Computed values

trigonal NiCuAl3 (P-3m1) by DFT-PBEsol → lowest optical phonon frequency at Γ (imaginary shown as negative) 97.53 1/cm
orthorhombic FePt2Ni (Pmmm) by MACE-MPA-0 (machine-learned potential) → lowest optical phonon frequency at Γ (imaginary shown as negative) 82.02 1/cm
trigonal GaAl3N3P (P3m1) by PET-OMAD-S (machine-learned potential) → lowest optical phonon frequency at Γ (imaginary shown as negative) 109.9 1/cm
orthorhombic WMnCo2P2 (Pmn21) by SevenNet-l3i5 (machine-learned potential) → lowest optical phonon frequency at Γ (imaginary shown as negative) 82.87 1/cm
rhombohedral KYF4 (R-3m) by DFT (LDA) (remark: doubtful) → lowest optical phonon frequency at Γ (imaginary shown as negative) 91.98 1/cm
orthorhombic TiMo4 (Fmmm) by PET-OMAD-S (machine-learned potential) → lowest optical phonon frequency at Γ (imaginary shown as negative) 88.35 1/cm
In4GaP3Sb2 (R3m) by DFT-PBEsol → lowest optical phonon frequency at Γ (imaginary shown as negative) 26.01 1/cm
monoclinic BiSb3Te6 (Pm) by PBE+D3(BJ) → lowest optical phonon frequency at Γ (imaginary shown as negative) 38.75 1/cm